Formula	Symmetry	System	Theory	Result
ZrTaSe$_{4}$	#164	-	rev-vdW-DF2	formation energy -1.05 eV per atom
NbW2Se2Te4	P3m1	-	r²SCAN+rVV10	volumetric mass density 8.267 g/cc; mean NN distance 2.683 Å; cell parameter a 3.511 Å; lattice parameter c 21.25 Å; average W-site bond length (6 nearest neighbors) 2.719 Å
MgZr$_{3}$N	#221	-	PBEsol	mean atomic volume 18.0 Å^3/atom
C$_{6}$H$_{2}$Cl$_{2}$O$_{4}$	#14	-1% biaxial strain in the (001) plane	HSE06+D3	largest C–ligand distance in the first coordination shell 1.503 Å; perpendicular strain ε$_{⊥}$ along the (001) normal 1.356 %
C$_{6}$H$_{3}$Cl$_{3}$	#15	-	HSE06+D3	calculated direct gap E$_{g}$,dir 4.892 eV; directionally averaged hole effective mass (harmonic mean) 2.165 m₀
Zr2S3Se	Cm	-	r²SCAN+D3(BJ)	formation energy -1.46 eV per atom
TaPd	#221	-	LDA	density of electronic states g(E) within roughly 0.2 eV on either side of the Fermi level 1.209 states/eV per atom; Fermi velocity averaged over the Fermi surface 4.222 10⁵ m/s; energy relative to the P4/nmm phase 349.3 meV/atom
CsMg$_{4}$PAs$_{2}$	#123	-	DD-r²SCANH	calculated electronic band gap 2.18 eV
B$_{5}$P$_{2}$AsSb$_{2}$	#1	P1 order with 56% unlike pairs	TASK	directionally averaged hole effective mass (harmonic mean) 0.225 m₀
Co3Ni2	P-3m1	-	PBEsol	formation energy 0.00 eV per atom
Ag$_{2}$CuSn	#156	-	LDA	mean atomic volume 17.0 Å^3/atom
Cs2Zn2AsP	P-6m2	-	r²SCAN0	absorption edge at α = 10 μm⁻¹ 2.693 eV; reflectivity R(λ = 589 nm) 23.44 %; refractive index n (λ = 589 nm) 2.875; absorption index k at 589 nm 0.070; refractive index n (λ = 193 nm) 1.878; absorption index k at 193 nm 1.847